| compound | space group | case | theory | lattice thermal conductivity in its best direction at 300 K by the Boltzmann equation in HSE06 [W/(m K)] | mean lattice thermal conductivity with one isotope of each element at 300 K by the Boltzmann equation in HSE06 [W/(m K)] | share of the heat-carrying phonons' scattering that is by four-phonon collisions at 300 K by the Boltzmann equation in HSE06 [%] | free path beyond which half of the heat is carried at 300 K by the Boltzmann equation in HSE06 [nm] | lattice thermal conductivity along a at 300 K by the Boltzmann equation in HSE06 [W/(m K)] | lattice thermal conductivity along b at 300 K by the Boltzmann equation in HSE06 [W/(m K)] | observed |
|---|---|---|---|---|---|---|---|---|---|---|
| AlRhO$_3$ | P6$_3$/mmc | temperature: 300 | HSE06 hybrid DFT | 133.71 | 102.34 | 1.9 | 110.3 | 133.71 | 133.71 | - |
| SrAlGeO$_3$(BO$_3$) | P$\bar{3}$ | temperature: 300 | HSE06 hybrid DFT | 10.09 | 7.87 | 5.5 | 25.4 | 10.09 | 10.09 | - |
| KAl$_2$GeAs | P3m1 | temperature: 300 | HSE06 hybrid DFT | 7.37 | 5.63 | 13.6 | 25.5 | 7.37 | 7.37 | - |
| hexagonal GaN | - | temperature: 300 | HSE06 hybrid DFT | 237.42 | 320.46 | 5.0 | 353.4 | 237.42 | 237.42 | thermal conductivity = 2 W/(cm K) (single crystal, 1e+18 carriers per cm³, in the basal plane, 298 K, n-type, laser flash) |